compound, system, theory, remark, "valence-band shift ΔEv relative to the undoped crystal, aligned at the host cores [eV]", band-unfolding weight of the VBM state [%], atom-projected weight of B at the valence band edge EV [%], doping-induced conduction band edge shift (aligned at the host cores) [eV], Bloch spectral weight of the CB edge [%], B share of the CB edge [%]
β-Ga2O3 (C2/m) with B on 8.33% of the Ga sites (3.2×10²¹ cm⁻³), "periodic array of neutral dopants, site beside 4 O, at the undoped r2SCAN lattice, no spin-orbit coupling", LAK on r²SCAN geometries, not checked against measurements, -0.026, 78, 0.0, 0.100, 94, 1.1